Computed values

r²SCAN run on wolframite-type ScNbO4 (P2/c) finished: avg. on-site spring constant k of Sc = 224 N/m, avg. on-site spring constant k of Nb = 498 N/m, avg. on-site spring constant k of O = 216 N/m
r²SCAN run on NdP3O9 (C222_1) finished: avg. on-site spring constant k of Nd = 217 N/m, avg. on-site spring constant k of P = 1041 N/m, avg. on-site spring constant k of O = 391 N/m
r²SCAN+rVV10 run on InPSe3S (P1) finished: avg. on-site spring constant k of In = 137 N/m, avg. on-site spring constant k of P = 306 N/m, avg. on-site spring constant k of Se = 129 N/m, avg. on-site spring constant k of S = 147 N/m
r²SCAN run on NiPt5 (Cmmm) finished: avg. on-site spring constant k of Ni = 101 N/m, avg. on-site spring constant k of Pt = 186 N/m